First-principles data

WC run on monoclinic Sr4Al3In (Pm, #6) (remark: doubtful: the cell and its end members may not have kept one structure) finished: mixing enthalpy with respect to R-3m SrAl and R-3m SrIn = 21.82 meV per atom